r²SCAN+rVV10 run on (111) face of silicon with one hydrogen atom chemisorbed on each outermost atom, band of the Si-Si stretch of Si bonded to three C and Si (mixed with the motion of the slab's own bonds; one mode per cell) at the reacting site after the step Si-H* + SiMe3(NMe2) → Si-SiMe3* + HNMe2, lateral cell size 1.2 nm² (remark: the product may have lower forms; less sure, as it couples to atoms that were held) finished: ν̃_harm = 422 cm⁻¹, harmonic frequency of the deuterated isotopologue (D replacing H) = 410 cm⁻¹
DFT (PBEsol) run on amorphous SiO2 with a surface OH density of 4.1 nm⁻², band of the bend of OH bonded to Si (mixed with the Si-O stretch of OH bonded to Si; motion of the slab's own bonds; the 2nd highest in wavenumber of 4 such; one mode per cell) at the reacting site before the step O-H* + SiMe3(NMe2) → O-SiMe2(NMe2)* + CH4, lateral cell size 1.5 nm² (remark: such values missed their lab check in r2SCAN+rVV10; one small patch, and a learned potential made the glass) finished: ν̃_harm = 1057 cm⁻¹